| Crystal | Case | Theory | Remark | Energy relative to the polar form [meV per 10-atom cell] |
|---|---|---|---|---|
| single CuInP2S6-type layer of CuAlP2S6 | with the ferroelectric distortion removed, cell fully relaxed | PBEsol | not checked against measurements | 109.09 |
| single CuInP2S6-type layer of CuInP2Se6 | polar mode amplitude set to zero at the polar-phase cell parameters, biaxial strain +1% | LDA | not checked against measurements | 70.3 |
| single CuInP2S6-type layer of CuBiP2S6 | antipolar arrangement with alternate cell rows inverted, constrained to the polar-phase lattice | r2SCAN+rVV10 | not checked against measurements | 3.2 |
| single CuInP2S6-type layer of AgSbP2S6 | nonpolar reference, at the polar phase's lattice | LDA | not checked against measurements | 14.93 |